Computed values

When the manganese disilicide (1 0 1) surface (#123) is calculated with RPBE (remark: on (101), next to Mn), the RPBE dissociative adsorption energy of H₂ (adjacent fragments) is 0.15 eV. When the NiDyGe₂ (1 3 1) surface (#63) is calculated with RPBE (remark: on (131), next to Dy and Ni), the RPBE dissociative adsorption energy of H₂ (adjacent fragments) is 0.13 eV. We ran RPBE on the Co₂HoGe₂ (0 0 1) surface (#139) (remark: on the Ho side of (001), next to Ho) and found that its RPBE dissociative adsorption energy of H₂ (adjacent fragments) is -0.22 eV. When the Ru₂BaSb₂ (0 0 1) surface (#139) is calculated with RPBE (remark: on (001), next to Ba and Ru), the RPBE dissociative adsorption energy of H₂ (adjacent fragments) is 0.52 eV. We ran RPBE on the (10-11) surface of Ca2Pd5Au12 (R-3m) (remark: on (10−11), next to Au and Pd) and found that its RPBE dissociative adsorption energy of H₂ (adjacent fragments) is -0.26 eV. When the (111) surface of Mo3Pd13 (Amm2) is calculated with RPBE (remark: on the MoPd3 side of (111), next to Mo and Pd), the RPBE dissociative adsorption energy of H₂ (adjacent fragments) is -0.97 eV. When the GaSc₃N₂ (101̄0) surface (#194) is calculated with RPBE (remark: on (10−10), next to Ga and Sc), the RPBE dissociative adsorption energy of H₂ (adjacent fragments) is -0.86 eV. When the Ga₂AuTi (1 1 1) surface (#123) is calculated with RPBE (remark: on (111), next to Ga and Ti), the RPBE dissociative adsorption energy of H₂ (adjacent fragments) is 0.08 eV. We ran RPBE on the Sn₇Ni₂Gd₂Ca (1 5 1) surface (#65) (remark: on (151), next to Gd and Ni) and found that its RPBE dissociative adsorption energy of H₂ (adjacent fragments) is 0.24 eV. When the (0001) surface of NaMg3Al8 (P3m1) is calculated with RPBE (remark: on the first side of (0001), nearest to Al), the RPBE dissociative adsorption energy of H₂ (adjacent fragments) is 0.17 eV. We ran RPBE on the AlB2-type zirconium diboride (0001) surface (remark: on the Zr side of (0001), next to Zr) and found that its RPBE dissociative adsorption energy of H₂ (adjacent fragments) is -1.98 eV. We ran RPBE on the In₃ZnCa₄ (1 1 0) surface (#123) (remark: on (110), nearest to In) and found that its RPBE dissociative adsorption energy of H₂ (adjacent fragments) is -0.19 eV. When the BeRu₂Si (1 1 0) surface (#225) is calculated with RPBE (remark: on (110), next to Be and Ru), the RPBE dissociative adsorption energy of H₂ (adjacent fragments) is -0.68 eV. When the In₂ZnCu₂S₅ (0 1 0) surface (#8) is calculated with RPBE (remark: on (010), next to In and S), the RPBE dissociative adsorption energy of H₂ (adjacent fragments) is 0.06 eV. When the Cu₃Y₂Si (1 0 2) surface (#25) is calculated with RPBE (remark: on the Cu side of (102), next to Cu and Y), the RPBE dissociative adsorption energy of H₂ (adjacent fragments) is -0.71 eV. We ran RPBE on the n = 2 Ruddlesden–Popper Ti₂Sr₃O₇ (0 0 1) surface (remark: on (001), next to O and Sr) and found that its RPBE dissociative adsorption energy of H₂ (adjacent fragments) is 0.28 eV.